Calculated properties

Task: estimate the PET-OMAD-S (machine-learned potential) result for WMoPt2 (space group P4/mmm).
Answer: elastic constant C44 182.3 GPa, Poisson's ratio (Hill average) 0.278, longitudinal speed of sound in a polycrystal 5.181 km/s, transverse speed of sound in a polycrystal 2.874 km/s and elastic Debye temperature 386.8 K

Q: What does DSH give for BiCaS2Br (space group C2/m)?
A: The computed band gap is 3.18 eV.

Task: estimate the r2SCAN+D3(BJ) result for GeAsSe (space group Pnna) (+1.5% uniaxial strain along [010]).
Answer: lowest optical phonon at the zone centre (negative if imaginary) 23.63 cm⁻¹

Q: What does HSE06 give for Pt2Nb (space group Fd-3m)?
A: The computed band gap is 0.00 eV.

Task: estimate the PBEsol+DMFT result for RuAu2Br6 (space group R-3) (on the lattice of Ag2RuBr6).
Answer: computed band gap 0.00 eV

Task: estimate the SevenNet-0 (machine-learned potential) result for YScCu2Ga2 (space group P-3m1) (at 9 GPa).
Answer: lowest optical phonon at the zone centre (negative if imaginary) 91.32 cm⁻¹

Task: estimate the LDA result for YLa3O8 (space group Cm).
Answer: electron effective mass 1.29 electron masses

Task: estimate the HSE06 result for iron tetrafluoride (space group Cmmm) (+1.5% uniaxial strain along [100]) (remark: not the ground state).
Answer: magnetic moment 0.00 μB per atom

Q: What does PET-MAD-S 1.6 (machine-learned potential) give for InAlSiS (space group Cc)?
A: The bulk modulus is 60 GPa.

Task: estimate the BLYP+D3 result for InCaP (space group P3m1) (remark: doubtful).
Answer: electron effective mass 0.34 electron masses

Q: What does rev-vdW-DF2 give for ScLu3S8 (space group P1)?
A: The hole mass (harmonic mean over directions) is 0.819 m_e.

Task: estimate the PBEsol result for GaAg4Y2Si3 (space group Amm2).
Answer: formation energy -0.48 eV per atom

Q: What does r2SCAN give for Ti2In (space group P63/mmc)?
A: The phonon-limited resistivity at 300 K is 78.5 μΩ cm.

Q: What does r2SCAN give for Cu2InGaS4 (space group I-42m)?
A: The lattice constant a is 5.427 Å, the lattice constant c is 10.77 Å, the density is 4.604 g/cm³ and the mean distance to the nearest neighbour is 2.323 Å.

Task: estimate the vdW-DF-cx result for Ga3PAs2 (space group I-4m2) (-1.2% biaxial strain in the (001) plane).
Answer: energy relative to the unstrained cell 2.402 meV/atom and mean in-plane stress, positive in tension -1.415 GPa

Task: estimate the r2SCAN result for IrMo2Nb (space group Ama2).
Answer: formation energy -0.24 eV per atom